SevenNet-l3i5 (machine-learned potential) predicts that Rb2TeO2F4 [No. 87] (under uniaxial strain of -0.8% in the [001] direction) has a cell volume per atom of 20.7 Å^3/atom.
r²SCAN gives AlCuSTe [No. 9] (biaxial ε∥ = +3%, (001) plane) a cell volume per atom of 23.0 Å^3/atom.
WC gives BiLaCs2Te4 [No. 10] a cell volume per atom of 40.8 Å^3/atom.
MACE-MPA-0 (machine-learned potential) predicts that hexagonal Y2O2S [P-3m1] has a cell volume per atom of 16.7 Å^3/atom.
mBEEF gives AuLiH2 [No. 166] a cell volume per atom of 10.6 Å^3/atom.
GGA-PBEsol gives Pb3SnO6 [R-3] (at 1.5 GPa) a cell volume per atom of 14.2 Å^3/atom.
GGA-PBEsol gives PbZnTe2 [No. 115] a cell volume per atom of 36.0 Å^3/atom.
SevenNet-0+D3(BJ) (machine-learned potential) gives Mn3BeS4 [No. 8] (remark: doubtful) a cell volume per atom of 16.8 Å^3/atom.
LDA predicts that Ag2CuSbSe4 [I-4] has a cell volume per atom of 24.5 Å^3/atom.
LDA gives ZnAu3Sc2Mg2 [No. 115] a cell volume per atom of 16.9 Å^3/atom.
HSE06+D3 gives NS [No. 14] (under 1.5 GPa) a cell volume per atom of 16.2 Å^3/atom.
N12 gives Y2AgCu [P4/mmm] a cell volume per atom of 22.1 Å^3/atom.